Calculated properties

Zr6ON6 [P3m1, trigonal] | DFT (r2SCAN) | shear modulus 124 GPa | Young's modulus 315 GPa
Pt9Ge2As6 [Fm-3m, cubic] | r²SCAN+rVV10 | density 11.77 g/cm³ | cohesive energy 5.08 eV/atom | states at Fermi level 0.51 per eV per atom